DFT results

Formula	Symmetry	System	Method	Remark	Substitutional energy [eV]
HfPtGa	P-62c	Sn substituting for Ga, 1 in 12	r2SCAN+SOC	doubtful: it includes the strain energy of another functional's geometry	0.6